Computed values

According to PBE+D3(BJ), rhombohedral Ag1 Al1 O1 Se1 (space group No. 160) has a volume of 16.8 Å³ per atom.
At the r2SCAN+rVV10 level, orthorhombic Al1 N3 Sc2 (space group No. 71) (-1.5% biaxial strain in the (001) plane) shows a volume of 10.2 Å³ per atom.
According to PBE+D3(BJ), monoclinic ordered TiS1.75Te0.25 (space group No. 6) (-1% biaxial strain in the (001) plane) has a volume of 19.1 Å³ per atom.
At the SevenNet-0 (machine-learned potential) level, monoclinic ordered GaP0.4As0.2Sb0.4 (space group No. 8) (-3% uniaxial strain along [001]) shows a volume of 24.2 Å³ per atom.